First-principles data

crystal; symmetry; functional; calculated energy band gap [eV]
C8H10N2O6; P1; DD-RSH-CAM; 7.03